Q: What does r2SCAN give for an O atom (bonded to 2 In and 2 Zn; 3.94 Å from the defect) at interstitial H (charge +1; as a hydroxyl; nearest metals Ga at 2.3 Å, In at 2.5 Å, In at 2.8 Å, In at 3.1 Å and Zn at 3.2 Å) in amorphous InGaZnO$_{4}$ generated with a cooling rate of 3 K/ps (remark: such values missed their lab check; a learned potential made the glass)?
A: The quadrupole coupling C_Q of ¹⁷O is 1.92 MHz and the field-gradient asymmetry η is 0.70.